GGA-PBEsol gives CaSn2Te3 (P-3m1) ((0001) biaxial strain, ε = +1%) a hole mass (harmonic mean over directions) of 0.126 m_e, an energy relative to the unstrained cell of 1.068 meV/atom and a mean in-plane stress, positive in tension of 0.609 GPa.